Relaxed structures from a DFT study of these cases:
- the etch step (*GeH)(*Si)2SiH + H2O2(g) → (*Si)2SiH(OH) + *GeH(OH) (H2O2 breaking the Si-Ge dimer bond) on Si0.5Ge0.5(100)-(2×1), with one H on each dimer atom
- the etch step H2O2(g) → H2O (near the surface, with no covalent bond to it) + O (on a further Ge and a further Si), with the surface's Ge-Si parted (the first reaction of H2O2 near the Si-Ge dimer bond of (*GeH)(*Si)2SiH) on Si0.5Ge0.5(100)-(2×1), with one H on each dimer atom

They can include metastable forms, forms that only their symmetry keeps from distorting, and reference structures, such as a clean host or a free molecule. Many lattices were held, and may come from another functional. Learned potentials proposed many of the starting structures, and made any amorphous part.

A slab (28 Ge, 26 H, 2 O and 28 Si atoms), relaxed in r2SCAN+rVV10 with the first 32 atoms held:
84
Lattice="11.0667 0 0 0 11.0667 0 0 0 25" pbc="T T F"
H 3.598 0.842 6.015
H 9.121 0.841 6.005
H 4.704 1.916 6.021
H 10.257 1.954 6.036
H 0.807 3.582 6.037
H 6.372 3.599 6.016
H 1.93 4.685 6.029
H 7.483 4.721 6.046
H 9.133 6.326 6.044
H 3.584 6.371 6
H 4.724 7.489 6.036
H 10.237 7.505 6.044
H 0.831 9.102 6.049
H 6.342 9.119 6.042
H 1.928 10.234 6.016
H 7.467 10.225 6.018
Ge 2.767 0 6.959
Ge 8.3 0 6.959
Si 0 2.767 6.959
Ge 5.533 2.767 6.959
Ge 2.767 5.533 6.959
Si 8.3 5.533 6.959
Si 0 8.3 6.959
Si 5.533 8.3 6.959
Si 1.383 1.383 8.343
Ge 6.917 1.383 8.343
Si 4.15 4.15 8.343
Ge 9.683 4.15 8.343
Si 1.383 6.917 8.343
Si 6.917 6.917 8.343
Ge 4.15 9.683 8.343
Ge 9.683 9.683 8.343
Si 2.73 2.788 9.673
Si 0.046 5.532 9.704
Ge 5.53 5.537 9.727
Ge 2.756 8.276 9.749
Si 8.279 8.291 9.688
Si 5.533 11.053 9.72
Ge 11.06 0.05 9.767
Ge 8.328 2.746 9.79
Ge 4.088 1.356 11.037
Ge 9.696 6.928 11.042
Si 1.367 4.127 11.087
Si 6.933 4.17 11.069
Si 1.395 9.703 11.062
Ge 6.913 9.662 11.127
Si 9.71 1.407 11.236
Ge 4.162 6.918 11.237
Ge 5.525 2.776 12.372
Si 8.281 5.551 12.369
Si 2.725 11.008 12.434
Si 0.043 2.801 12.545
Ge 0.034 8.37 12.45
Ge 2.705 5.461 12.59
Si 5.574 8.319 12.618
Ge 8.31 11.05 12.612
Si 1.42 1.331 13.819
Ge 6.819 1.433 13.935
Ge 9.633 4.242 13.858
Si 6.991 6.843 13.852
Si 9.734 9.634 13.941
Si 4.129 9.746 13.856
Ge 4.215 4.08 13.953
Ge 1.311 6.942 13.96
Si 4.993 0.45 15.133
Si 6.063 5.079 15.117
Si 10.905 0.198 15.153
Ge 3.249 2.175 15.156
Ge 7.771 3.322 15.159
Si 10.522 6.046 15.165
Ge 8.79 7.781 15.156
Ge 2.997 8.148 15.252
H 9.902 1.238 15.541
H 4.062 7.105 15.647
H 5.347 0.055 16.526
H 5.74 5.472 16.518
H 2.821 2.511 16.606
H 8.176 2.984 16.612
H 10.845 5.637 16.562
H 8.351 8.144 16.59
O 0.481 10.648 16.57
H 1.707 9.358 16.747
O 2.451 8.737 16.84
H 0.772 0.236 17.214
